We ran DFT (LDA) on the (112̄0) face of delta-FeSe (t_film = 7.7 Å) and found that its net magnetization is 1.34 μ_B/atom.

We ran optB88-vdW on a neutral Sn interstitial (Snᵢ) in TaSnS₄ in P2/m (24-atom supercell) and found that its density of electronic states g(E) within roughly 0.4 eV on either side of the Fermi level is 0.319 states/eV per atom.